film of hexagonal AlB2(0001) on monoclinic BaTi2O5(001)
functional: r²SCAN+rVV10
minimum distance across the interface d_min: 3.18 Å
interfacial dipole: 1.35 eV

Fd-3m YNi2(111) on I4/mmm BaO2(110)
functional: r²SCAN+rVV10
minimum distance across the interface d_min: 1.75 Å
interfacial dipole: 2.52 eV

film of C15 MgCu2(110) on rhombohedral KDyS2(10-14)
functional: r²SCAN+rVV10
minimum distance across the interface d_min: 2.22 Å
interfacial dipole: 1.29 eV

film of MAX-phase Ti2AlN(0001) on trigonal Rb2PtC2(11-20)
functional: r²SCAN+rVV10
minimum distance across the interface d_min: 2.25 Å
interfacial dipole: 2.92 eV

film of cubic Pd3Sn(100) on orthorhombic LaAsTe(001)
functional: r²SCAN+rVV10
minimum distance across the interface d_min: 2.63 Å
interfacial dipole: 1.14 eV

film of L10 MnPt(001) on tetragonal BaTe3(001)
functional: r²SCAN+rVV10
minimum distance across the interface d_min: 2.62 Å
interfacial dipole: 0.06 eV

P63/mmc C(0001) on P-3m1 HfSe2(0001)
functional: r²SCAN+rVV10
minimum distance across the interface d_min: 3.48 Å
interfacial dipole: -0.79 eV

film of hexagonal MnBi(10-10) on orthorhombic antiperovskite Sr3SiO(100)
functional: r²SCAN+rVV10
minimum distance across the interface d_min: 3.38 Å
interfacial dipole: 2.25 eV